Computed values

1. In3Te4 (space group C2/m): PET-OMat-S (machine-learned potential) Voigt–Reuss–Hill shear modulus 5.81 GPa, isotropic Young's modulus in the Voigt–Reuss–Hill (VRH) scheme 16.10 GPa, polycrystalline Poisson's ratio ν (Hill average) 0.385, vL (polycrystal) 2.260 km s⁻¹, polycrystalline transverse sound velocity 0.979 km s⁻¹, Debye temperature ΘD from the average sound velocity 102.2 K
2. CsK2F3 (space group P-3m1): PET-MAD-S 1.6+D3(BJ) (machine-learned potential) Voigt–Reuss–Hill shear modulus 15.01 GPa, isotropic Young's modulus in the Voigt–Reuss–Hill (VRH) scheme 39.13 GPa, elastic modulus C11 53.46 GPa, elastic modulus C12 21.00 GPa, elastic modulus C13 26.41 GPa, elastic modulus C33 44.80 GPa
3. ZrAgAl (space group Imma): EAM (force field) Voigt–Reuss–Hill shear modulus 34.90 GPa, isotropic Young's modulus in the Voigt–Reuss–Hill (VRH) scheme 95.46 GPa, polycrystalline Poisson's ratio ν (Hill average) 0.367, vL (polycrystal) 4.976 km s⁻¹, polycrystalline transverse sound velocity 2.278 km s⁻¹, Debye temperature ΘD from the average sound velocity 288.5 K
4. MgCdBe2Te4 (space group P3m1): N12 Voigt–Reuss–Hill shear modulus 18.38 GPa, isotropic Young's modulus in the Voigt–Reuss–Hill (VRH) scheme 47.98 GPa, elastic modulus C11 65.77 GPa, elastic modulus C12 24.72 GPa, elastic modulus C13 23.74 GPa
5. Pd8Zn2P (space group C2/m): PET-OMat-S (machine-learned potential) Voigt–Reuss–Hill shear modulus 31.58 GPa, isotropic Young's modulus in the Voigt–Reuss–Hill (VRH) scheme 88.31 GPa, polycrystalline Poisson's ratio ν (Hill average) 0.398, vL (polycrystal) 4.296 km s⁻¹, polycrystalline transverse sound velocity 1.766 km s⁻¹, Debye temperature ΘD from the average sound velocity 240.7 K
6. InGa4As5 (space group Cm): GFN1-xTB (tight binding) Voigt–Reuss–Hill shear modulus 26.60 GPa, isotropic Young's modulus in the Voigt–Reuss–Hill (VRH) scheme 69.38 GPa, polycrystalline Poisson's ratio ν (Hill average) 0.304, empirically estimated Vickers hardness 4.017 GPa, vL (polycrystal) 4.234 km s⁻¹, polycrystalline transverse sound velocity 2.246 km s⁻¹
7. FePtNi14 (space group Amm2): EAM (force field) Voigt–Reuss–Hill shear modulus 73.34 GPa, isotropic Young's modulus in the Voigt–Reuss–Hill (VRH) scheme 192.9 GPa, polycrystalline Poisson's ratio ν (Hill average) 0.315, vL (polycrystal) 5.197 km s⁻¹, polycrystalline transverse sound velocity 2.700 km s⁻¹, Debye temperature ΘD from the average sound velocity 403.7 K
8. Ta5VAg2 (space group P-4m2): MACE-MPA-0 (machine-learned potential) Voigt–Reuss–Hill shear modulus 48.61 GPa, isotropic Young's modulus in the Voigt–Reuss–Hill (VRH) scheme 131.5 GPa, elastic modulus C11 229.4 GPa, elastic modulus C12 114.4 GPa, elastic modulus C13 98.89 GPa, elastic modulus C33 260.2 GPa
9. ZrSc2Ti3Sn3 (space group Amm2): PET-MAD-S 1.6 (machine-learned potential) (remark: doubtful: it relaxed to a cell whose proportions differ from the given one's by over 8%) Voigt–Reuss–Hill shear modulus 45.83 GPa, isotropic Young's modulus in the Voigt–Reuss–Hill (VRH) scheme 117.6 GPa, polycrystalline Poisson's ratio ν (Hill average) 0.283, vL (polycrystal) 5.080 km s⁻¹, polycrystalline transverse sound velocity 2.796 km s⁻¹, Debye temperature ΘD from the average sound velocity 334.1 K
10. CoPtSi (space group P4/nmm): PET-OMat-S (machine-learned potential) Voigt–Reuss–Hill shear modulus 63.18 GPa, isotropic Young's modulus in the Voigt–Reuss–Hill (VRH) scheme 172.2 GPa, elastic modulus C11 298.8 GPa, elastic modulus C12 130.2 GPa, elastic modulus C13 171.5 GPa, elastic modulus C33 369.0 GPa
11. Mn2PtIn3 (space group P4/mmm): MACE-MPA-0 (machine-learned potential) Voigt–Reuss–Hill shear modulus 29.06 GPa, isotropic Young's modulus in the Voigt–Reuss–Hill (VRH) scheme 77.26 GPa, elastic modulus C11 100.0 GPa, elastic modulus C12 58.51 GPa, elastic modulus C13 65.41 GPa, elastic modulus C33 101.8 GPa
12. Cs2LiSbCl6 (space group Fm-3m): PET-OMAD-S (machine-learned potential) Voigt–Reuss–Hill shear modulus 11.65 GPa, isotropic Young's modulus in the Voigt–Reuss–Hill (VRH) scheme 29.67 GPa, elastic modulus C11 36.04 GPa, elastic modulus C12 14.69 GPa, elastic modulus C44 12.35 GPa, polycrystalline Poisson's ratio ν (Hill average) 0.273
13. Pb6CdSTe6 (space group R3m): PET-MAD-S 1.6 (machine-learned potential) Voigt–Reuss–Hill shear modulus 18.55 GPa, isotropic Young's modulus in the Voigt–Reuss–Hill (VRH) scheme 48.52 GPa, elastic modulus C11 62.87 GPa, elastic modulus C12 30.33 GPa, elastic modulus C13 32.71 GPa, elastic modulus C33 61.22 GPa
14. V6RuCo (space group Pm-3): PET-OMat-S (machine-learned potential) Voigt–Reuss–Hill shear modulus 90.30 GPa, isotropic Young's modulus in the Voigt–Reuss–Hill (VRH) scheme 237.1 GPa, elastic modulus C11 378.5 GPa, elastic modulus C12 127.4 GPa, elastic modulus C44 72.25 GPa, polycrystalline Poisson's ratio ν (Hill average) 0.313
15. FeSi5 (space group I4/mcm): PET-OMat-S (machine-learned potential) Voigt–Reuss–Hill shear modulus 43.65 GPa, isotropic Young's modulus in the Voigt–Reuss–Hill (VRH) scheme 117.2 GPa, elastic modulus C11 230.7 GPa, elastic modulus C12 54.51 GPa, elastic modulus C13 69.23 GPa, elastic modulus C33 270.3 GPa
16. Zn2Mg3S4Se (space group R3m): SevenNet-0 (machine-learned potential) Voigt–Reuss–Hill shear modulus 23.43 GPa, isotropic Young's modulus in the Voigt–Reuss–Hill (VRH) scheme 61.75 GPa, elastic modulus C11 93.54 GPa, elastic modulus C12 40.25 GPa, elastic modulus C13 34.49 GPa, elastic modulus C33 102.7 GPa
17. EuPtAs2 (space group Cmcm): PET-OMat-S (machine-learned potential) Voigt–Reuss–Hill shear modulus 26.78 GPa, isotropic Young's modulus in the Voigt–Reuss–Hill (VRH) scheme 72.43 GPa, polycrystalline Poisson's ratio ν (Hill average) 0.352, vL (polycrystal) 3.521 km s⁻¹, polycrystalline transverse sound velocity 1.681 km s⁻¹, Debye temperature ΘD from the average sound velocity 201.6 K
18. wurtzite CdTe (space group P63mc): WC Voigt–Reuss–Hill shear modulus 13.90 GPa, isotropic Young's modulus in the Voigt–Reuss–Hill (VRH) scheme 37.57 GPa, elastic modulus C11 61.60 GPa, elastic modulus C12 34.86 GPa, elastic modulus C13 28.48 GPa [experiment: CdTe (F-43m): shear modulus 14.2 GPa, Young's modulus 36.5 GPa (polycrystal, 298 K, hot-pressed Irtran)]
19. V3Cr3Sb2 (space group R32): SevenNet-l3i5 (machine-learned potential) Voigt–Reuss–Hill shear modulus 40.24 GPa, isotropic Young's modulus in the Voigt–Reuss–Hill (VRH) scheme 112.8 GPa, elastic modulus C11 250.0 GPa, elastic modulus C12 173.2 GPa, elastic modulus C13 155.8 GPa, elastic modulus C33 261.4 GPa
20. Cd3Be2STe4 (space group Cm): r²SCAN Voigt–Reuss–Hill shear modulus 21.89 GPa, isotropic Young's modulus in the Voigt–Reuss–Hill (VRH) scheme 57.14 GPa, polycrystalline Poisson's ratio ν (Hill average) 0.305, vL (polycrystal) 3.804 km s⁻¹, polycrystalline transverse sound velocity 2.014 km s⁻¹
21. TaNb3As2Bi2 (space group Cm): PET-MAD-S 1.6 (machine-learned potential) Voigt–Reuss–Hill shear modulus 78.29 GPa, isotropic Young's modulus in the Voigt–Reuss–Hill (VRH) scheme 196.5 GPa, polycrystalline Poisson's ratio ν (Hill average) 0.255, vL (polycrystal) 4.736 km s⁻¹, polycrystalline transverse sound velocity 2.716 km s⁻¹, Debye temperature ΘD from the average sound velocity 330.4 K
22. HfZr2C2 (space group Immm): SevenNet-0 (machine-learned potential) Voigt–Reuss–Hill shear modulus 67.66 GPa, isotropic Young's modulus in the Voigt–Reuss–Hill (VRH) scheme 178.1 GPa, polycrystalline Poisson's ratio ν (Hill average) 0.316, vL (polycrystal) 5.560 km s⁻¹, polycrystalline transverse sound velocity 2.884 km s⁻¹, Debye temperature ΘD from the average sound velocity 383.7 K
23. AlTi2NbN4 (space group R3m): SevenNet-0 (machine-learned potential) Voigt–Reuss–Hill shear modulus 124.4 GPa, isotropic Young's modulus in the Voigt–Reuss–Hill (VRH) scheme 324.7 GPa, elastic modulus C11 437.1 GPa, elastic modulus C12 204.9 GPa, elastic modulus C13 201.6 GPa, elastic modulus C33 410.2 GPa
24. CuPbF6 (space group P-31c): SevenNet-0 (machine-learned potential) Voigt–Reuss–Hill shear modulus 18.19 GPa, isotropic Young's modulus in the Voigt–Reuss–Hill (VRH) scheme 43.56 GPa, elastic modulus C11 36.88 GPa, elastic modulus C12 7.94 GPa, elastic modulus C13 18.33 GPa, elastic modulus C33 69.77 GPa